Calculated properties

Crystal	Functional	Remark	Activation barrier from the adsorbed reactant [eV]
elementary step SiHCl₂* + * → SiCl₂* + H* on Rh(211)	r2SCAN+rVV10//rev-vdW-DF2	the same calculation in rev-vdW-DF2 missed its lab check; the saddle is mainly another motion than the bond's breaking; the slab's lower magnetic state isn't used	0.24